Calculated properties

According to HSE06 hybrid DFT, KZn(CO3)F (P-6, hexagonal) has a calculated least direct gap of 7.39 eV.
At the HSE06 hybrid DFT level, Ag2BiInTe4 (I-42m, tetragonal) shows a calculated least direct gap of 1.42 eV.
According to HSE06 hybrid DFT, hexagonal Na3Sb (P63/mmc) has a calculated least direct gap of 1.00 eV and a calculated band gap with spin-orbit coupling of 0.81 eV. As measured, it has a band gap of 1.1 eV (hexagonal, Na3As type, n-type) and a band gap of 1.1 eV (α).
According to HSE06 hybrid DFT, TiO(SeO4) (P21/c) has a calculated least direct gap of 5.13 eV.